First-principles data

compound & system & functional & length of the developing hydrogen–bromine bond [Å] & Mayer bond order of the developing hydrogen–bromine bond \\
\hline
gas-phase TS for protolytic formation of WH3Br2 from WH2Br3 and H2 with release of HBr & doublet PES & ωB97X-D3(BJ) & 1.47 & 0.81 \\